DFT results

| crystal | system | theory | remark | result |
|---|---|---|---|---|
| CHC overlayer on θ-CuAl$_2$(001) with Al termination | 1.46 nm² surface supercell | rev-vdW-DF2 | not checked against measurements; the surface itself rearranges; the thin slab's top layer has slid | average formation energy per adsorbate with respect to CH$_4$ and H$_2$ gases, 5.5 adsorbates/nm² 3.30 eV |
| β-N$_4$Si$_3$ | $\mathrm{V_{Si}}$, N↑ − N↓ equivalent to 2 μB at q = 0 and 1 μB at q = -1 | DD-r2SCAN | such barriers missed their lab check, and real ones can be far lower | Marcus barrier for hole capture in charge state -1 0.23 eV |